Simulation summary

Y2TeS2 (Immm) | HSE06 | computed minimum vertical gap between the valence and conduction bands: 2.89 eV | bandgap calculated with spin–orbit coupling (SOC): 2.50 eV